Calculated properties

We ran HSE06 on PbHg3STe3 [No. 25] (remark: doubtful: it includes the strain energy of another functional's geometry) and found that its heat of formation is -0.3 eV per atom. We ran r2SCAN+rVV10 on the tin zinc selenide SnZnSe2 [No. 186] and found that its hole effective mass (harmonic mean over directions) is 0.387 m₀. We ran vdW-DF3-opt2 on palladium(II) selenide [No. 186] and found that its computed energy gap is 0.0 eV. Experimentally, PdSe (P42/m) has a band gap of 0.2 eV (thermal gap). When La4GeAsTe2 [No. 10] ((010) in-plane biaxial strain of -1%) is calculated with r²SCAN, the unit cell dimension a is 7.675 Å, the lattice constant b is 4.512 Å, the c-axis length is 7.829 Å, the calculated density is 6.212 g/cm^3, the nearest-neighbor distance averaged over all atoms is 3.106 Å and the minimum first-shell coordination distance d_min of Te is 3.260 Å.